Simulation summary

- cassiterite (SnO2), tin-site osmium, charge +1, spin 3/2, about D2h symmetry, nucleus: Sn with 6 O at 2.05 to 2.11 Å, 3.21 Å from the atom with the most spin, mean of 2 alike: DFT-HSE06 (remark: the isotropic part lacks core polarization) isotropic ¹¹⁹Sn hyperfine coupling a -207 MHz, axial ¹¹⁹Sn hyperfine coupling b (A∥ = a + 2b) -6.39 MHz